Fe3CoN4 (P-43m) (+0.5% biaxial strain in the (001) plane) was studied in r²SCAN, where its D(E) averaged from about 0.2 eV below to about 0.2 eV above EF equals 0.434 states/eV per atom, its total energy per atom referenced to zero strain equals 0.428 meV/atom and its mean in-plane stress σ∥ (positive = tensile) equals 1.546 GPa.
CuInW2S8 (C2/c) was studied in r²SCAN, where its computed direct gap Eg,dir equals 0.661 eV.
Tl4CdHgSi2Se8 (P-42m) (on the lattice of Tl4CdHgSi2Te8) was studied in r²SCAN, where its electron effective mass equals 0.46 mₑ.
AgCuHgGeS4 (I-4) (under uniaxial strain of -2% in the [100] direction) was studied in HSE06, where its computed direct gap Eg,dir equals 1.151 eV, its total energy per atom referenced to zero strain equals 1.151 meV/atom and its uniaxial stress (tension positive) equals -0.808 GPa.
Sc4Fe3Pd (Cmmm) (fixed Sc4Ru3Pd cell) was studied in PBEsol, where its D(E) averaged from about 0.2 eV below to about 0.2 eV above EF equals 0.984 states/eV per atom, its DOS spin polarization near EF equals -67.36 % and its largest single-site spin moment (m_max) equals 1.943 μB.
Within PBEsol, Y2Ga2Se (R-3m) ((0001) plane strained biaxially by -3%) is found to have a computed VBM–CBM gap of 0.0 eV.
Within LDA, PbSiCl6 (Fm-3m) (remark: doubtful) is found to have a hole effective mass (harmonic mean over directions) of 1.355 mₑ.
zinc-blende CdSe was studied in HSE06, where its computed VBM–CBM gap equals 1.2 eV. In the lab, CdSe (F-43m) shows a band gap of 1.7 eV (sphalerite, 300 K, direct).
HfTiVTa2C5 (Pm) was studied in HSE06, where its D(E) averaged from about 0.4 eV below to about 0.4 eV above EF equals 0.242 states/eV per atom.
Within PBEsol, NaAlSTe (I2_12_12_1) is found to have a heat of formation of -0.9 eV atom⁻¹.
Within PBEsol, Hf2Ni2Zn3 (C2/m) is found to have a D(E) averaged from about 0.2 eV below to about 0.2 eV above EF of 0.563 states/eV per atom.
ordered Hf0.125Ti0.875O2 (P1) (under uniaxial strain of -2% in the [001] direction) was studied in PBEsol, where its V/N equals 11 Å³/atom.
Within r²SCAN, Sc4Hf2TlIn (P4/mmm) is found to have a unit-cell parameter a of 3.308 Å, a unit-cell edge length c of 33.51 Å, a ρ_calc of 7.755 g/cm^3, an average nearest-neighbour interatomic distance of 3.128 Å, a distance from hafnium to the closest atom in its first coordination shell of 3.159 Å and a largest Hf–ligand distance in the first coordination shell of 3.308 Å.
LuZnSbO (P4/nmm) was studied in r²SCAN, where its V/N equals 19 Å³/atom.
HfTiNi2Ge4 (P4mm) was studied in PBEsol, where its D(E) averaged from about 0.2 eV below to about 0.2 eV above EF equals 0.691 states/eV per atom, its isotropic shear modulus μ (Hill approximation) equals 75.08 GPa, its isotropic Young's modulus in the Voigt–Reuss–Hill (VRH) scheme equals 190.4 GPa, its second-order elastic constant C11 equals 221.0 GPa, its second-order elastic constant C12 equals 91.43 GPa and its second-order elastic constant C13 equals 102.2 GPa.
Within vdW-DF, Na2ZnSiSe4 (I-4) (at p = 6 GPa) is found to have a hole effective mass (harmonic mean over directions) of 0.493 mₑ.
Within PBEsol, CdZn7S5Se3 (P3m1) is found to have a V/N of 21 Å³/atom.
Ba4ZnO5 (I4) was studied in PBEsol, where its heat of formation equals -2.2 eV atom⁻¹.
Co (Fm-3m) was studied in HISS, where its computed VBM–CBM gap equals 0.0 eV. In experiments on Co (Fm-3m), the band gap is 0 eV (A1, metallic, no gap).
Within r²SCAN, ScMn2Al4 (I4/mmm) (fixed ScMn2Ga4 cell) is found to have a second-order elastic constant C13 of 13.50 GPa, a second-order elastic constant C33 of 221.2 GPa, a second-order elastic constant C44 of 61.66 GPa, a largest single-site spin moment (m_max) of 3.013 μB, a Voigt-Reuss-Hill Poisson ratio ν_VRH of 0.176 and a longitudinal acoustic velocity (polycrystalline average) of 6.790 km/s.
Within HSE06, PdAuAg2Sn6 (P2) is found to have a computed VBM–CBM gap of 0.0 eV.
Within r²SCAN, Co2AlSn2 (P-3m1) is found to have a second-order elastic constant C33 of 252.9 GPa, a second-order elastic constant C44 of 80.05 GPa, a Voigt-Reuss-Hill Poisson ratio ν_VRH of 0.278, a longitudinal acoustic velocity (polycrystalline average) of 5.437 km/s, a transverse acoustic velocity vT in polycrystalline form of 3.014 km/s and a θD from the mean sound velocity of 398.1 K.
Pt5Mn (P4/mmm) was studied in HSE06 (remark: not the ground state), where its transverse acoustic velocity vT in polycrystalline form equals 1.878 km/s and its θD from the mean sound velocity equals 254.5 K.
ZrI2 (P-3m1) was studied in r²SCAN+D3(BJ), where its D(E) averaged from about 0.2 eV below to about 0.2 eV above EF equals 0.573 states/eV per atom, its ⟨vF⟩ equals 3.310 10⁵ m/s and its energy relative to the R3m phase equals 138.1 meV/atom.
Within PBEsol, MoMnFeGa (P-43m) (remark: without LO-TO splitting) is found to have an ω_max(Γ) of 310 cm^-1.
A 2D slab of InTe was studied in r²SCAN, where its average in-plane Young's modulus of the sheet equals 45.32 N/m.
FePt6Pd (P4/mmm) was studied in SCAN, where its D(E) averaged from about 0.2 eV below to about 0.2 eV above EF equals 0.863 states/eV per atom, its DOS spin polarization near EF equals -4.96 % and its largest single-site spin moment (m_max) equals 3.475 μB.
Within N12, Rh7Cd (Fm-3m) is found to have a computed VBM–CBM gap of 0.0 eV.
Within TPSSh, C6H7FO3 (P1) is found to have a computed direct gap Eg,dir of 6.448 eV.
SnPb2STe2 (Imm2) was studied in PBEsol, where its computed VBM–CBM gap equals 0.0 eV.
Within SevenNet-l3i5 (machine-learned potential), Al4NbC5 (I4/m) is found to have a heat of formation of 0.3 eV atom⁻¹.
TiPtGe (P4/nmm) was studied in PBEsol, where its softest optical mode frequency at q = 0 (negative if unstable) equals 87.36 cm^-1.